Compound  Symmetry  Case  Functional  Density of electronic states g(E) within roughly 0.4 eV on either side of the Fermi level [states/eV per atom]  Average in-plane stress (σxx + σyy)/2 (tensile > 0) [GPa]
MoW2N3  #190  -1% biaxial strain in the (11-20) plane  DFT (PBEsol)  0.530  -8.541